First-principles data

| Formula | Symmetry | Case | Method | Remark | Calculated VBM–CBM gap [eV] |
|---|---|---|---|---|---|
| Bi3Mn4 | C2/m | - | HSE | - | 0.00 |
| NiO4Pt | P-3m1 | -3% strain along the [0001] axis, no transverse cell relaxation | HSE | - | 1.25 |
| Cd2MgTe6Zn3 | P3m1 | - | HSE12s | - | 1.91 |
| O2P2S3 | C2/c | - | HSE06+D3(BJ) | - | 0.00 |
| Cl4Hf2SeTe3 | Cm | - | r2SCAN-L | - | 0.65 |
| BiLiO6Sc2 | R3 | - | HSE | - | 3.93 |
| rhombohedral AlBiO3 | R3c | - | evGW0@PBEsol | doubtful: the step to a band edge, which was taken from another method's bands, may not hold here | 3.99 |
| SeSn2Te | P4/mmm | lattice parameters set to Ge2SeTe values | HSE | - | 0.00 |